Computed values

Task: estimate the DFT-r2SCAN result for VCo2Ge (Fm-3m).
Answer: DOS near E_F (about ±0.2 eV) 0.689 states/eV per atom, ⟨v_F⟩ 2.185 10⁵ m/s, electron spin polarization in an energy window around E_F 99.98 % and maximum local spin moment 1.166 μ_B